Calculated properties

PBE0-D3(BJ)/SMD//B3LYP-D4 run on the aqueous cleavage of the Hf-O bond of Hf(OH)F2-OHf(OH)3 (a cluster model of HfO2) by H3PO4, 3 further explicit waters, etchant at 1 mol/L, an alternative to the lowest path found, a path on which the metal first binds the new group (remark: this method missed its lab check; the metal has fewer neighbors than in many solids, so may react far more easily than its film; the metal may hold too few waters; ωB97M-V's barriers on metals are below measured ones; forms with a further bridge, which can be much lower, were left out) finished: Gibbs free energy barrier at 25 °C (largest rise from the reactants or any preceding minimum) = 54.8 kJ mol⁻¹
ωB97M-V/C-PCM//B3LYP-D4 run on the aqueous cleavage of the Si-O bond of Si(OSiH3)(OH)2-OSiH3 (a cluster model of SiO2) by HF2⁻, 1 further explicit water, etchant at 1 mol/L, associative path (remark: this method missed its lab check; with so few waters the barrier may be far off) finished: Gibbs free energy barrier at 25 °C (largest rise from the reactants or any preceding minimum) = 40.5 kJ mol⁻¹, log10 of the Eyring rate constant per bond (s⁻¹) at 25 °C and 1 M etchant = 5.7
ωB97M-V/C-PCM//B3LYP-D4 run on the aqueous cleavage of the Si-O bond of Si(CH2Cl)(CH3)2-OSiH3 (a cluster model of a silylated oxide or low-k film) by water, 3 further explicit waters, in pure water, associative path (remark: this method missed its lab check) finished: Gibbs free energy barrier at 25 °C (largest rise from the reactants or any preceding minimum) = 142.0 kJ mol⁻¹, per-bond log10 TST rate (rate in s⁻¹) in water alone at T = 25 °C = -12.1
r2SCAN-D4/SMD//B3LYP-D4 run on aqueous cleavage of the Si-O bond of Si((CH2)3NH2)(OH)2-OSiH3 (a cluster model of a low-k film or a silane's monolayer) by acid hydrolysis with H3O⁺, 3 further explicit waters, etchant at 1 mol/L, associative path (remark: this method missed its lab check) finished: Gibbs free energy barrier at 25 °C (largest rise from the reactants or any preceding minimum) = 84.9 kJ mol⁻¹, log10 of the Eyring rate constant per bond (s⁻¹) at 25 °C and 1 M etchant = -2.1
LC-ωPBE-D3(BJ)/SMD//B3LYP-D4 run on reaction of the OH⁻ anion with MoO2(OH)–OMoO2OH (model compound for MoO3) that cleaves the Mo–O linkage in water, 6 further explicit waters, etchant at 1 mol/L, hydrolysis (remark: this method missed its lab check; the metal has fewer neighbors than in many solids, so may react far more easily than its film; the metal may hold too few waters; ωB97M-V's barriers on metals are below measured ones; forms with a further bridge, which can be much lower, were left out) finished: Gibbs free energy barrier at 25 °C (largest rise from the reactants or any preceding minimum) = 36.3 kJ mol⁻¹, log10 of the Eyring rate constant per bond (s⁻¹) at 25 °C and 1 M etchant = 6.4
r2SCAN-D4/SMD//B3LYP-D4 run on Si–H bond scission by HF(aq) in the SiH(SiH3)F–H cluster model of Si, 3 further explicit waters, etchant at 1 mol/L, associative path (remark: this method missed its lab check) finished: Gibbs free energy barrier at 25 °C (largest rise from the reactants or any preceding minimum) = 39.8 kJ mol⁻¹, log10 of the Eyring rate constant per bond (s⁻¹) at 25 °C and 1 M etchant = 5.8
LC-ωPBE-D3(BJ)/SMD//B3LYP-D4 run on the aqueous cleavage of the Si-Si bond of SiH2(SiH3)-SiH3 (a cluster model of silicon) by HF2⁻, no further explicit waters, etchant at 1 mol/L, associative path (remark: this method missed its lab check; with so few waters the barrier may be far off) finished: Gibbs free energy barrier at 25 °C (largest rise from the reactants or any preceding minimum) = 95.6 kJ mol⁻¹, log10 of the Eyring rate constant per bond (s⁻¹) at 25 °C and 1 M etchant = -4.0
ωB97M-V/C-PCM//B3LYP-D4 run on Si–Si bond scission by HF2⁻ in water for the silicon model cluster SiH(SiH3)2–SiH3, 6 further explicit waters, etchant at 1 mol/L, an alternative to the lowest path found, associative path (remark: this method missed its lab check) finished: Gibbs free energy barrier at 25 °C (largest rise from the reactants or any preceding minimum) = 134.3 kJ mol⁻¹
ωB97M-V/SMD//B3LYP-D4 run on HF-mediated Si–N bond cleavage in the SiF3-NHSiH3 cluster model of SiN_x in water, 4 further explicit waters, etchant at 1 mol/L, associative path (remark: this method missed its lab check; ωB97M-V's Si-N barriers are far below those from measured etch rates) finished: Gibbs free energy barrier at 25 °C (largest rise from the reactants or any preceding minimum) = 45.9 kJ mol⁻¹, log10 of the Eyring rate constant per bond (s⁻¹) at 25 °C and 1 M etchant = 4.7
ωB97M-V/C-PCM//B3LYP-D4 run on rupture of the Si–O bond in the Si(OH)2-O moiety of the Si(OH)2O(SiH2O) ring (a cluster mimicking strained SiO2) by H3PO4 in aqueous medium, 3 further explicit waters, etchant at 1 mol/L, associative path (remark: this method missed its lab check) finished: Gibbs free energy barrier at 25 °C (largest rise from the reactants or any preceding minimum) = 25.7 kJ mol⁻¹, log10 of the Eyring rate constant per bond (s⁻¹) at 25 °C and 1 M etchant = 8.3
r2SCAN-D4/SMD//B3LYP-D4 run on the aqueous cleavage of the Zr-O bond of ZrF3-OZr(OH)3 (a cluster model of ZrO2) by H3PO4, 3 further explicit waters, etchant at 1 mol/L, an alternative to the lowest path found, a path on which the metal first binds the new group (remark: this method missed its lab check; the metal has fewer neighbors than in many solids, so may react far more easily than its film; the metal may hold too few waters; ωB97M-V's barriers on metals are below measured ones; forms with a further bridge, which can be much lower, were left out) finished: Gibbs free energy barrier at 25 °C (largest rise from the reactants or any preceding minimum) = 39.4 kJ mol⁻¹
PBE0-D3(BJ)/SMD//B3LYP-D4 run on aqueous cleavage of the Si-O bond of Si(OH)2-O in the ring Si(OH)2O(SiH2O)4 (a cluster model of SiO2) by HF2⁻ with NH4⁺, 3 further explicit waters, etchant at 1 mol/L, its parts already together, associative path (remark: this method missed its lab check) finished: Gibbs free energy barrier at 25 °C (largest rise from the reactants or any preceding minimum) = 45.7 kJ mol⁻¹, log10 of the reaction rate per bond in 1/s from the Eyring equation at 25 °C with the preassociated etchant complex at 1 M = 4.8